[r2SCAN+rVV10] coherently strained V film on fcc-Co(100), film thickness of 3 monolayers: surface work function = 5.01 eV, shortest interfacial bond length to substrate Co = 2.64 Å, mean Bader charge per first-layer atom = 0.32 e, layer-resolved Hirshfeld spin moment per atom of the top layer, absolute value = 0.30 Bohr magnetons, top-layer d-band center, ε_d − E_F = 0.75 eV
[rev-vdW-DF2] NH-covered Sc/Si-terminated ScSi(010) (c < a < b setting), 1.16 nm² surface supercell (remark: the surface itself rearranges; at best metastable in rev-vdW-DF2; may be far too high, as forms that rebuild the surface were set aside): work function at an adsorbate density of 13.8 nm⁻² = 2.92 eV, average QTAIM (Bader) charge per adsorbate at 13.8 nm⁻² = -1.40 e
[r2SCAN+rVV10] pseudomorphic Pd on Rh(100), 1 monolayer: surface work function = 5.03 eV, shortest interfacial bond length to substrate Rh = 2.71 Å, mean Bader charge per first-layer atom = -0.08 e, layer-resolved Hirshfeld spin moment per atom of the top layer, absolute value = 0.00 Bohr magnetons, top-layer d-band center, ε_d − E_F = -2.20 eV
[RPBE on rescaled r2SCAN geometries] IrAl in No. 221, freestanding 0.64 nm (110) film, 3-layer slab (remark: this method missed its lab check on elements' work functions): Φ = 4.89 eV
[rev-vdW-DF2] adsorbed CN on the (321) surface of molybdenum, 1.11 nm² surface supercell: work function at an adsorbate density of 9.9 nm⁻² = 5.93 eV, average QTAIM (Bader) charge per adsorbate at 9.9 nm⁻² = -1.14 e, work function at an adsorbate density of 10.8 nm⁻² = 6.26 eV, average QTAIM (Bader) charge per adsorbate at 10.8 nm⁻² = -1.08 e
[r2SCAN] tungsten disilicide in No. 139, freestanding 1.95 nm (001) film, atomic layers: 15, termination: Si on W (both surfaces), as-cut outer layer spacing: 1.29 Å (remark: this method missed its lab check on elements' work functions): Φ = 4.60 eV
[PBEsol on rescaled r2SCAN geometries] nickel monoaluminide in No. 221, freestanding 1.86 nm (100) film, 13-layer slab, Al-terminated on both sides (remark: this method missed its lab check on elements' work functions): Φ = 3.98 eV
[r2SCAN+rVV10] pseudomorphic Co film on Ir(111), overlayer coverage Θ = 1 monolayer: surface work function = 4.72 eV, shortest interfacial bond length to substrate Ir = 2.54 Å, mean Bader charge per first-layer atom = 0.21 e, layer-resolved Hirshfeld spin moment per atom of the top layer, absolute value = 2.09 Bohr magnetons, top-layer d-band center, ε_d − E_F = -1.72 eV